Simulation summary

SrMgF₄ (space group Cmc2₁) was studied in r²SCAN+rVV10 (remark: without LO-TO splitting), where its highest-frequency Γ mode without LO–TO splitting equals 534 cm-1.
The (100) surface of AuSi (space group Pnma) was studied in DFT-r2SCAN, where its electron work function equals 4.9 eV.
Within DFT-r2SCAN, Tb₃ReB₇ (space group Cmcm) is found to have a G-modulus of 142 GPa and a modulus of elasticity in tension of 336 GPa.
Within r²SCANh, CaFe2O4-type SrIn₂O₄ (remark: without LO-TO splitting) is found to have a highest-frequency Γ mode without LO–TO splitting of 618 cm-1.
Mg2VN3 (space group Cmc21) was studied in DFT-r2SCAN, where its κ_L along a at 300 K (BTE, r2SCAN) equals 30.34 W/m·K, its BTE-calculated b-direction phonon thermal conductivity κ_ph at 300 K in r2SCAN equals 36.47 W/m·K, its r2SCAN BTE lattice thermal conductivity along c at 300 K equals 37.64 W/m·K, its mean free path above which phonons carry half of the heat at 300 K (Boltzmann transport, r²SCAN) equals 88.3 nm, its κ_L (avg., isotopically pure, 300 K, r2SCAN-BTE) equals 35.84 W/m·K and its Γ_4ph/Γ_total of heat-carrying phonons at 300 K (r2SCAN, BTE) equals 2.9 %.
CaTi₂SnO₆ (space group Amm2) was studied in DFT-HSE06, where its 300 K lattice thermal conductivity (LTC) along a from the Peierls–Boltzmann equation using HSE06 equals 6.35 W/m·K, its lattice thermal conductivity along the b axis at 300 K from the Boltzmann transport equation with HSE06 equals 5.22 W/m·K, its κ_L,c (300 K, BTE, HSE06) equals 2.97 W/m·K, its MFP below which phonons contribute 50% of κ_lat at 300 K (HSE06, BTE) equals 18.3 nm, its mean phonon thermal conductivity κ_ph at 300 K for isotopically pure material (Boltzmann transport, HSE06) equals 4.89 W/m·K and its relative contribution of four-phonon processes to the scattering of heat-carrying modes at 300 K, from the Boltzmann transport equation with HSE06 equals 6.3 %.
V₂O₃(OH)₂ (space group C2/m) was studied in DFT-HSE06, where its theoretical smallest valence-to-conduction band separation at the same k-point equals 2.54 eV.
Li₆Au₃In (space group P2₁/m) was studied in DFT-r2SCAN, where its formation enthalpy equals -0.5 eV atom⁻¹.
The (110) surface of SrRh2Ga3 (space group Cmcm) was studied in DFT-r2SCAN, where its electron work function equals 3.5 eV.
Within DFT-r2SCAN, YMoN₂ (space group P1̄) is found to have a theoretical bandgap energy of 0.5 eV.
Within strained cells' stresses (r²SCAN), Zn2VN3 (space group Cmc21) is found to have a longitudinal modulus used as AMSET input of 260 GPa.
Within DFT-r2SCAN, Fe₅Co (space group P4/mmm) is found to have a formation enthalpy of -0.1 eV atom⁻¹.
InAlO₃(101̄0) surface (space group P6₃/mmc) was studied in r²SCAN+rVV10, where its ionization energy equals 5.8 eV.
When CaPo (Fm-3m) is measured, the density is 6.04 g/cm³ (halite type). CaPo (space group Fm3̄m) was studied in DFT-HSE06, where its theoretical smallest valence-to-conduction band separation at the same k-point equals 2.41 eV, its theoretical E_g (with SOC) equals 1.26 eV, its crystal density equals 5.92 g/cc and its decomposition energy (negative if stable) equals -453 meV/atom.
Within DFT-HSE06, Cu₂CdSiTe₂S₂ (space group C2) is found to have a theoretical smallest valence-to-conduction band separation at the same k-point of 1.66 eV.
Within r²SCAN+rVV10, Y₃InTe₂ (space group Immm) is found to have a G-modulus of 34 GPa and a modulus of elasticity in tension of 86 GPa.